1. Li2Ti3Bi2Te2 (P-3m1): r2SCAN meta-GGA ΔE_f -0.59 eV atom⁻¹